* InP [F-43m], ordered alloy with N on 1 of 8 P sites, electrically neutral F-43m cell of In₈P₇N, tensile test along [111], fully relaxed apart from the imposed strain: r²SCAN smallest indium–nitrogen separation at maximum stress between atoms that were neighbours at zero strain 2.27 Å, maximum In–N bond length at peak stress (bonds as defined in the unstrained crystal) 2.59 Å, smallest indium–phosphorus separation at maximum stress between atoms that were neighbours at zero strain 2.54 Å, maximum In–P bond length at peak stress (bonds as defined in the unstrained crystal) 2.79 Å